DFT results

crystal; symmetry; theory; mean Bader atomic volume of protactinium [Å3]; mean Bader atomic volume of oxygen [Å3]; mean Bader atomic volume of selenium [Å3]; mean Bader atomic volume of chlorine [Å3]
rhombohedral ClOPaSe; R3m, rhombohedral; r2SCAN+rVV10; 16.9; 10.5; 31.4; 28.2